| Crystal | Symmetry | Theory | S-wave velocity of the polycrystalline material [km/s] | θ_D from elastic constants [K] | experimental value |
|---|---|---|---|---|---|
| PbCuAgGeS3Se | P1 | GGA-PBEsol | 1.645 | 195.3 | - |
| ordered Ga0.6Al0.4As0.2Sb0.8 | Imm2 | GGA-PBEsol | 2.529 | 277.2 | - |
| Ba2CaSiO | C2/m | r2SCAN meta-GGA | 2.457 | 268.3 | - |
| Zn6Se2Te3S | P1 | SevenNet-0+D3(BJ) (machine-learned potential) | 1.697 | 195.5 | - |
| Pt6Cd3Ag | Pm | PET-MAD-S 1.6 (machine-learned potential) | 1.700 | 223.9 | - |
| CaAg2P | Cm | HISS | 1.517 | 180.2 | - |
| EuNiZnAl2 | I4mm | HSE06 hybrid DFT | 2.167 | 270.4 | - |
| Zr4Si4SeS3 | I4mm | r2SCAN meta-GGA | 3.870 | 491.5 | - |
| β-ZrSi | Cmcm | r2SCAN meta-GGA | 4.144 | 525.4 | - |
| ordered FrTlI0.5Br1.5 | Pm | GGA-PBEsol | 1.000 | 94.97 | - |
| ordered CuHgInTe0.5S2.5 | P1 | MACE-MPA-0 (machine-learned potential) | 1.748 | 199.7 | - |
| La3Y | Pm-3m | DFT-LDA | 1.778 | 185.4 | La0.75Y0.25 (alloy, dhcp, P63/mmc): Debye temperature = 170 K |